r2SCAN+rVV10 predicts that TaReSe3 (Pm, No. 6) (spin polarisation off) has an average volume per atom of 19.4 Å³ per atom. r2SCAN+U predicts that AgFe4F14 (P21/m) has a magnetic moment per atom of 0.00 μ_B/atom.